{"compound": "InAsS3", "system": "neutral arsenic-on-sulfur antisite (next to 2 As and 1 In) in a sheet, 20-atom cell, μ_i = μ_i(pure element)", "method": "r2SCAN", "formation energy [eV]": 1.25}
{"compound": "Hf4NiAl(101) slab", "space_group": "P4/mcc, #124", "system": "6.1 Å slab", "method": "r2SCAN", "theoretical band gap [eV]": 0.00}